[B3LYP-D4/C-PCM with no outer waters] [MoCl₃(H₂O)₃] in aqueous solution, spin-3/2 octahedral complex: interatomic distance between bonded molybdenum and chlorine atoms = 2.418 Å, r(Mo–O_water) = 2.212 Å
[B3LYP-D4/C-PCM with no outer waters] [MoCl(OH)₄(H₂O)]⁻ in aqueous solution, distorted octahedral, triplet: interatomic distance between bonded molybdenum and chlorine atoms = 2.505 Å, shortest Mo–O(hydroxo) bond distance = 1.931 Å, d_max(Mo–OH) = 2.032 Å, r(Mo–O_water) = 2.349 Å